DFT results

Tl$_{2}$CdGeTe$_{4}$ (I$\bar{4}$2m, #121) | r2SCAN+rVV10 shifted to the HSE06 gap | n$_{o}$(589 nm): 3.76 | n$_{c}$(589 nm): 4.60
Ba$_{2}$DyBiO$_{6}$ (Fm$\bar{3}$m, #225) | r2SCAN | highest O NQR frequency: 1.37 MHz
Na$_{2}$AgRhF$_{8}$ (Cmmm, #65) | r2SCAN | ΔH$_{f}$: -2.1 eV/atom
Rb2ZrCl4F2 (C2/m) | r2SCAN+rVV10 | volume per atom: 25 A^3/atom
Cr$_{5}$B$_{6}$ (Cmmm, #65) | r2SCAN | largest sphere-integrated spin magnetisation: 1.48 Bohr magnetons
Li$_{2}$Pt$_{3}$B (P4$_{3}$32, #212) | r2SCAN | absorptive part of the interband relative permittivity at 3 eV: 10 | absorptive part of the interband relative permittivity at 5 eV: 4.7
Tl$_{6}$In$_{3}$Br$_{14}$ (P3, #143) | r2SCAN+rVV10 | average volume of thallium atoms by Bader partitioning: 31.4 Å^3 | average volume of indium atoms by Bader partitioning: 19.2 Å^3 | average volume of bromine atoms by Bader partitioning: 38.0 Å^3
gallium phosphite (P6$_{3}$/m, #176) | r2SCAN | ΔH$_{f}$: -1.8 eV/atom
Sc4NiC2Bi (P-6m2) | r2SCAN | small-sphere absorption in water over the 400–700 nm range: 14 μm²/μm³ | small-sphere absorption in water over the 700–1350 nm range: 6.3 μm²/μm³
Rh2Pt (Pnma) | r2SCAN | ΔH$_{f}$: 0.0 eV/atom
YZrS (P4/nmm, #129) | r2SCAN | plasma energy ħω_p: 2.24 eV | square root of the mean-square Fermi velocity: 3.33 ×10⁵ m/s | product of electrical resistivity ρ and carrier mean free path λ: 35.3 ×10⁻¹⁶ Ω m² | lowest free-carrier plasma energy: 2.16 eV | maximum Drude plasma frequency: 2.39 eV | ρ$_{0λ}$ along the best axis: 32.8 ×10⁻¹⁶ Ω m²
Eu$_{2}$CoAl$_{4}$Ge$_{2}$ (I4/mmm, #139) | r2SCAN | V$_{zz}$ at the Ge nucleus: 0.87 ×10²¹ V/m² | EFG asymmetry parameter η at the Ge site: 0.00 | modulus of the germanium nuclear quadrupole coupling e²Qq/h: 4.11 MHz | highest Ge NQR frequency: 0.685 MHz
Mn$_{2}$Co$_{5}$GeB$_{2}$ (P4/mbm, #127) | r2SCAN | volume per atom: 10 A^3/atom
AgInCr$_{4}$Se$_{8}$ (F$\bar{4}$3m, #216) | HSE06 | computed electronic band gap: 0.7 eV
MnFeSn$_{4}$ (I422, #97) | r2SCAN | ΔH$_{f}$: 0.1 eV/atom
PbHf3O8 (P2) | r2SCAN with spin–orbit coupling | SOC-corrected r2SCAN band gap: 2.91 eV